First-principles data

## AuAgZr$_{10}$ (C2/m, monoclinic)
hybrid DFT (HSE06) results
DOS within ~0.4 eV of E$_{F}$: 0.957 states/eV per atom

## ordered Al$_{2}$Hf$_{0.5}$Zr$_{0.5}$N$_{2}$ (P2/m, monoclinic)
r²SCAN+D3(BJ) results
DOS within ~0.4 eV of E$_{F}$: 0.269 states/eV per atom
mixing energy relative to Al$_{2}$ZrN$_{2}$ and Al$_{2}$HfN$_{2}$ in the R$\bar{3}$m structure: 1.010 meV/atom

## Ag2PbSTe2 (Cmc21)
DFT (PBEsol) results
DOS within ~0.4 eV of E$_{F}$: 0.615 states/eV per atom

## Sc$_{3}$In$_{3}$Sn$_{2}$GeAl$_{3}$ (P$\bar{1}$, triclinic)
hybrid DFT (HSE06) results
DOS within ~0.4 eV of E$_{F}$: 0.352 states/eV per atom
mixing energy relative to ScInSnAl and ScInGeAl in the Pmmm structure: 4.719 meV/atom

## CoLuSi (P4/nmm, tetragonal)
rev-vdW-DF2 results
DOS within ~0.4 eV of E$_{F}$: 0.755 states/eV per atom

## Mn3PtC (P-4m2), on the lattice of Mn3PtN
rev-vdW-DF2 results
DOS within ~0.4 eV of E$_{F}$: 0.775 states/eV per atom
maximum local spin moment: 2.437 μB

## AlMo$_{5}$ (P2/m, monoclinic)
DFT (r2SCAN) results
DOS within ~0.4 eV of E$_{F}$: 0.813 states/eV per atom

## GaAl$_{2}$Pt$_{9}$ (P$\bar{3}$m1, trigonal)
AM05 results
DOS within ~0.4 eV of E$_{F}$: 0.578 states/eV per atom
mixing energy relative to Pt$_{3}$Al and Pt$_{3}$Ga in the Pm$\bar{3}$m structure: 0.463 meV/atom

## Sn$_{2}$InCu$_{3}$Au$_{3}$Pd$_{3}$ (P$\bar{1}$, triclinic)
DFT (r2SCAN) results
DOS within ~0.4 eV of E$_{F}$: 0.383 states/eV per atom
mixing energy relative to PdAuCuIn and PdAuCuSn in the Pmmm structure: -0.453 meV/atom

## ordered ScSi$_{0.25}$Ge$_{0.75}$ (Cm, monoclinic)
DFT (PBEsol) results
DOS within ~0.4 eV of E$_{F}$: 0.514 states/eV per atom
isotropic shear modulus μ (Hill approximation): 66.52 GPa
Young's modulus (Voigt–Reuss–Hill average): 163.6 GPa
ω$_{max}$(Γ) of the simulation cell: 342.5 cm-1
mixing energy relative to ScSi and ScGe in the Cmcm structure: 4.388 meV/atom
Hill-averaged Poisson ratio: 0.230

## Sn$_{2}$La$_{4}$Ca$_{2}$CN (I4/mmm, tetragonal)
DFT (r2SCAN) results
DOS within ~0.4 eV of E$_{F}$: 0.318 states/eV per atom
ω$_{max}$(Γ) of the simulation cell: 403.2 cm-1

## GaTi$_{2}$B$_{3}$ (Imm2, orthorhombic)
MS0 results
DOS within ~0.4 eV of E$_{F}$: 0.181 states/eV per atom

## InTa3B8 (P6/mmm)
hybrid DFT (HSE06) results
DOS within ~0.4 eV of E$_{F}$: 0.231 states/eV per atom

## Y3InSc4Te4 (I4mm)
DFT (LDA) results
DOS within ~0.4 eV of E$_{F}$: 0.941 states/eV per atom

## Zr$_{3}$Ru$_{4}$Ge (Im$\bar{3}$m, cubic)
DFT (PBEsol) results
DOS within ~0.4 eV of E$_{F}$: 0.231 states/eV per atom
isotropic shear modulus μ (Hill approximation): 90.95 GPa
Young's modulus (Voigt–Reuss–Hill average): 238.3 GPa
ω$_{max}$(Γ) of the simulation cell: 256.8 cm-1
mixing energy relative to RuGe and RuZr in the Pm$\bar{3}$m structure: -54.72 meV/atom
Hill-averaged Poisson ratio: 0.310

## Ge$_{5}$Se$_{6}$ (C2/m, monoclinic)
DFT (PBEsol) results
DOS within ~0.4 eV of E$_{F}$: 0.418 states/eV per atom
isotropic shear modulus μ (Hill approximation): 26.10 GPa
Young's modulus (Voigt–Reuss–Hill average): 67.11 GPa
ω$_{max}$(Γ) of the simulation cell: 207.8 cm-1
Hill-averaged Poisson ratio: 0.286
polycrystalline longitudinal elastic wave velocity v$_{l}$: 3.883 km/s

## La6Sb2BiAs3 (C2)
DFT (PBEsol) results
DOS within ~0.4 eV of E$_{F}$: 0.220 states/eV per atom
ω$_{max}$(Γ) of the simulation cell: 156.6 cm-1
mixing energy relative to La$_{3}$SbAs$_{2}$ and La$_{3}$SbBi$_{2}$ in the Immm structure: 9.468 meV/atom

## L12 triiron aluminide
hybrid DFT (HSE06) results
DOS within ~0.4 eV of E$_{F}$: 0.459 states/eV per atom
spin polarization near the Fermi level: -41.65 %
maximum local spin moment: 3.000 μB
experiment: Fe3Al (D03, Fm-3m): ordered moment 2.14 μB (for Fe, the other Fe site, not Fe1)

## Cu3SbS4 (P-43m)
DFT (r2SCAN) results
DOS within ~0.4 eV of E$_{F}$: 0.309 states/eV per atom

## CaLa2Pt3 (P4/mmm)
DFT (PBEsol) results
DOS within ~0.4 eV of E$_{F}$: 0.522 states/eV per atom
ω$_{max}$(Γ) of the simulation cell: 212.9 cm-1

## SrCaAg2Cu2Si4 (C222)
DFT (LDA) results
DOS within ~0.4 eV of E$_{F}$: 0.324 states/eV per atom

## Ag$_{3}$CoLa$_{2}$Si$_{4}$ (C222, orthorhombic)
DFT (PBEsol) results
remark: not the ground state
DOS within ~0.4 eV of E$_{F}$: 0.511 states/eV per atom
spin polarization near the Fermi level: -22.50 %
isotropic shear modulus μ (Hill approximation): 58.00 GPa
Young's modulus (Voigt–Reuss–Hill average): 148.7 GPa
ω$_{max}$(Γ) of the simulation cell: 381.4 cm-1
maximum local spin moment: 0.678 μB

## Zn$_{2}$RhScLa$_{2}$ (I4/mmm, tetragonal)
DFT (LDA) results
DOS within ~0.4 eV of E$_{F}$: 0.907 states/eV per atom

## GaNiCu$_{3}$Zr (R3m, rhombohedral)
hybrid DFT (HSE06) results
DOS within ~0.4 eV of E$_{F}$: 0.235 states/eV per atom
ω$_{max}$(Γ) of the simulation cell: 347.3 cm-1